First-principles data

compound	space group	functional	ΔE_mix vs. Fm-3m Tc and Fm-3m Ni [meV atom⁻¹]	Poisson's ratio (Voigt–Reuss–Hill average)	longitudinal sound speed in the polycrystalline material [km s⁻¹]	isotropic aggregate V_S [km s⁻¹]	θ_D^el [K]
Tc3Ni	Pm-3m	PBEsol	-59.44	0.298	6.718	3.607	509.5